## PdPtTe2Se2 (P2/m)
GGA-PBEsol results
formation energy: -0.36 eV/atom

## YAu2Tl (Fm-3m, No. 225)
WC results
remark: doubtful: it includes the strain energy of another functional's geometry
formation energy: -0.60 eV/atom

## Zn4GeSiO8 (I-4, No. 82)
GGA-PBE results
formation energy: -1.76 eV/atom

## CsPdFeF5 (Imma, No. 74)
PBE+U results
formation energy: -2.36 eV/atom

## SnOS (P213)
MACE-MPA-0 (machine-learned potential) results
formation energy: -0.90 eV/atom

## Ga2AlNAs2 (I-4m2, No. 119)
r2SCAN meta-GGA results
remark: doubtful: it includes the strain energy of another functional's geometry
formation energy: -0.30 eV/atom

## Cu4TiS4 (I-42m)
GGA-PBEsol results
formation energy: -0.65 eV/atom

## IrPt3Ni4Si8 (Pm, No. 6)
DFT-LDA results
remark: doubtful: it includes the strain energy of another functional's geometry
formation energy: -0.65 eV/atom